crystal, symmetry, case, method, remark, result
Sc2Al3InN6, P1, -, GGA-PBEsol, -, mean atomic volume 12.4 Å³/atom
Cu4 Mg1 Zr1, "F4̄3m, cubic", -, PET-OMat-S (machine-learned potential), -, heat of formation -0.15 eV/atom
MgLa2ZrO6, R-3, +0.5% biaxial strain in the (0001) plane, GAM, -, mean atomic volume 13.8 Å³/atom
N1 W1, "P6₃mc, hexagonal", "+1.6% biaxial strain parallel to (0001), zero out-of-plane strain", PET-OMAD-S (machine-learned potential), -, strain energy per atom 11.80 meV/atom; average in-plane stress (σ_xx + σ_yy)/2 (tensile > 0) 11.03 GPa
Ag6 Al1 Ga3, "Cm, monoclinic", -, GGA-PBEsol, -, mean atomic volume 16.4 Å³/atom
BaCaMg4Bi4, Cmme, -, r²SCAN, -, heat of formation -0.65 eV/atom
FeB-type TiSi, -, shear strain of +3.6% between the [001] and [100] directions, HSE, -, average DOS within approximately ±0.2 eV of the Fermi level 0.211 states/eV per atom
Ba1 F6 Ni1, "R3̄m, rhombohedral", -, r²SCAN, -, heat of formation -2.76 eV/atom
Hf1 Nb1 Sn2 Ta1 Zr1, "Aem2, orthorhombic", -, r2SCAN+SOC, -, average DOS within approximately ±0.4 eV of the Fermi level 0.531 states/eV per atom; energy relative to the C2 ordering -0.538 meV/atom
As4 Be1 Cd1 Pb2, "I4̄, tetragonal", -, PET-OMAD-S (machine-learned potential), -, mean atomic volume 26.0 Å³/atom
antiperovskite Sr₃SnO, -, -, PET-MAD-S 1.6 (machine-learned potential), -, bulk modulus K 50 GPa
Cd1 Zn1, "Pm3̄m, cubic", -, TM, doubtful, mean Fermi velocity ⟨v_F⟩ 12.44 10⁵ m/s